First-principles data

Q: What does HSE06 give for the (11-20) surface of CdZn2STe2 in P3m1 (8.5 Å film)?
A: The calculated direct gap E_g,dir is 2.494 eV.

Q: What does HSE06 give for CaPtPdGa2 in #129 (remark: doubtful: it includes the strain energy of another functional's geometry)?
A: The formation enthalpy is -0.9 eV/atom.

Task: estimate the HSE06 result for the (11-20) surface of KRhTe2 in R3m (8.2 Å film) (remark: doubtful: it includes the strain energy of another functional's geometry).
Answer: E_surf 0.5 J m-2

Q: What does PBEsol give for a neutral N interstitial in Ga2Al4N5P in P3m1 (36-atom cell, from the pure elements)?
A: The formation energy E_f is -0.8 eV.

Q: What does vdW-DF3-opt2 give for a neutral Cu-on-Ni antisite (Cu_Ni) in NiAu4Cu3 in #47 (simulation box of 32 atoms)?
A: The electronic DOS in a window of about ±0.4 eV centered on the Fermi energy is 0.418 states/eV per atom.

Task: estimate the r2SCAN+D3(BJ)-ATM result for a (100) slab of SnTaO3 in #5 (thickness t = 7.7 Å).
Answer: electron affinity (EA) 5.1 eV

Q: What does PBEsol give for a (010) slab of Sc6Sb5Se in #12 (thickness t = 6.1 Å)?
A: The electronic DOS in a window of about ±0.2 eV centered on the Fermi energy is 0.665 states/eV per atom.

Task: estimate the LDA result for a (11-20) slab of LaTlSeTe in #160 (thickness t = 6.7 Å).
Answer: electron affinity (EA) 3.5 eV